Simulation summary

Formula & Symmetry & Case & Method & Remark & Result \\
\hline
gadolinium ruthenium oxide GdRuO4 & C2/c & calculated at 300 K & r2SCAN meta-GGA & - & single-grain lattice thermal conductivity κ_l (a axis, 100 nm grain) 5.5 W/m-K; intragrain lattice thermal conductivity along b for a grain size of 100 nm 3.9 W/m-K; κ_L along c in a single 100 nm grain 5.6 W/m-K \\
lanthanum copper oxide LaCuO3 & Ama2 & - & r2SCAN meta-GGA & - & C11 294 GPa; C12 78.5 GPa; C13 91.6 GPa; C22 205 GPa; C23 85.9 GPa; C33 159 GPa \\
SrAg2SnSe2S2 & C2 & at 300 K & r²SCAN+rVV10 & - & lattice contribution to the thermal conductivity parallel to a 0.52 W/m-K; LTC along the b-axis 0.47 W/m-K; κ_L along c 0.70 W/m-K \\
SrNiTeO6 & P312 & - & r²SCAN+U & - & ε_inf 4.69; ionic part of the relative permittivity 5.21; refractive index (RI) 2.17; optical anisotropy Δn 0.520; sub-bandgap reflectance 0.136; electronic polarizability 15.6 Å³ per formula unit \\
mercury cadmium oxide HgCd5O6 & C2/m & - & r2SCAN meta-GGA & - & closest Cd–O contact distance 2.30 Å; closest Hg–O contact distance 2.41 Å \\
beta-tin(II) diphosphate & - & valence-band holes & r²SCAN + spin-orbit coupling & The holes are so heavy that they may hop rather than move in bands, which the calculation assumes & thermoelectric power at 300 K and a carrier density of 1e+18 cm⁻³ 675 μV/K; thermoelectric power at 300 K and a carrier density of 1e+19 cm⁻³ 476 μV/K; thermoelectric power at 300 K and a carrier density of 1e+20 cm⁻³ 278 μV/K; thermoelectric power at 300 K and a carrier density of 1e+21 cm⁻³ 70 μV/K \\
CuInZrSe3 & Cmcm & holes & r²SCAN + spin-orbit coupling & The undoped crystal's own electrons and holes change the coefficient by 10 μV/K or more up to 10¹⁹ per cm³ at 600 K and up to 10²⁰ at 900 K, and the second set's often at heavier doping and lower temperature too. Those values hang on the gap, and on giving electrons and holes the same relaxation time. r2SCAN usually makes a gap too narrow. HSE06 gives these bands a gap of 0.78 eV & (S²σ/τ)_max at T = 300 K subject to abs(S) ≥ 100 μV/K 8.5 ×10¹⁰ W/(m K² s) \\
CuCo2(PO4)2 & P-1 & - & r²SCAN+U & - & average on-site IFC (Cu) 222 N/m; average on-site IFC (Co) 174 N/m; average on-site IFC (P) 978 N/m; average on-site IFC (O) 345 N/m \\
thallium erbium telluride TlErTe2 & R-3m & - & r²SCAN+rVV10 & - & average on-site IFC (Tl) 25 N/m; average on-site IFC (Er) 96 N/m; average on-site IFC (Te) 76 N/m \\
Ba2CuScO4 & P4/mmm & - & r2SCAN meta-GGA & - & root-mean-square displacement of barium along the c axis at 298 K 0.081 Å; rms displacement of Ba perpendicular to c at 298 K 0.092 Å; root-mean-square displacement of copper along the c axis at 298 K 0.071 Å; rms displacement of Cu perpendicular to c at 298 K 0.103 Å; root-mean-square displacement of scandium along the c axis at 298 K 0.092 Å; rms displacement of Sc perpendicular to c at 298 K 0.064 Å \\
Th2PON & P3m1 & at 300 K & r2SCAN meta-GGA & - & lattice thermal conductivity 14 W/m-K; k_L (no isotope scattering) 14 W/m-K; κ_L at 100 nm grain size 7.3 W/m-K; lattice thermal diffusivity 7.7 mm²/s; isochoric volumetric heat capacity 1.85 MJ/(m³ K); heat-capacity-weighted relative anharmonic linewidth (% of phonon frequency) 1.1 \\
Hf3O3N2 & Cmcm & - & r2SCAN meta-GGA & - & frequency of the most intense IR-active phonon 449 cm⁻¹; infrared intensity I_IR of the strongest IR-active phonon 4058 km/mol; total infrared intensity 11293 km/mol; highest LO frequency of the IR-active modes 780 cm⁻¹ \\
Dy2Tc2O7 & Fd-3m & - & r²SCAN and HSE06 & - & frequency of the most intense IR-active phonon 383 cm⁻¹; infrared intensity I_IR of the strongest IR-active phonon 5838 km/mol; total infrared intensity 12779 km/mol; highest LO frequency of the IR-active modes 719 cm⁻¹ \\
cubic lithium cesium molybdate & - & valence-band holes & HSE06 + spin-orbit coupling & - & thermoelectric power at 600 K and a carrier density of 1e+18 cm⁻³ 859 μV/K; thermoelectric power at 600 K and a carrier density of 1e+19 cm⁻³ 661 μV/K; thermoelectric power at 600 K and a carrier density of 1e+20 cm⁻³ 462 μV/K; thermoelectric power at 600 K and a carrier density of 1e+21 cm⁻³ 263 μV/K \\
HoNiSb & F-43m & at 600 K & r2SCAN meta-GGA & - & frequency at 50% cumulative lattice thermal conductivity for 100 nm grains 79 cm⁻¹; frequency at 90% cumulative lattice thermal conductivity for 100 nm grains 146 cm⁻¹ \\
yttrium iridium silicide YIr2Si2 & I4/mmm & - & r2SCAN meta-GGA & - & TCR at 300 K 0.39 % per K; 77 K resistivity 2.5 μΩ cm; 8 nm wire resistivity at 300 K along the best of three axes 22 μΩ cm; current-weighted electron mean free path at 300 K 11 nm; Drude relaxation time at 300 K 14 fs; κ_e (Wiedemann–Franz, 300 K) 41 W/m-K \\